## SiO₂ [No. 15], under uniaxial strain of -4.5% in the [010] direction
HSE06 results
computed energy band gap: 7.62 eV
expt.: unstrained SiO2 (phase not stated): band gap 9.0 eV (300 K)

## W4SSe7 [Cm], +1.5% uniaxial strain along [100]
GFN1-xTB (tight binding) results
computed energy band gap: 1.46 eV

## Ti4InAlN2 [P-6m2], +2.4% biaxial strain in the (11-20) plane, other dimensions held
PBEsol results
computed energy band gap: 0.00 eV

## Al₂PAs [No. 8]
PBEsol+D3(BJ) results
computed energy band gap: 1.35 eV